Computed values

CuZnH3 (Pm-3m), at 6 GPa
functional: r2SCAN+D3(BJ)
electronic DOS g(EF): 0.170 states/eV per atom